Cr at the coincidence interface of Rh(111) with Al-terminated α-Al2O3(0001), most stable site, one solute atom per 0.75 nm², matched at 3:1 surface cells, rotated by 30°, Al2O3 strained by -2.2% and -2.2% / r²SCAN (remark: an idealized interface, with no sites tried inside the Al2O3; the host has moments that may be an artifact) / shortest Cr–Rh interatomic distance involving the solute: 2.60 Å / net atomic charge of the Cr solute (Bader): 1.05 e / μ_Hirshfeld(Cr solute): 2.37 μ_B / Cr solute Voronoi volume: 13.2 Å³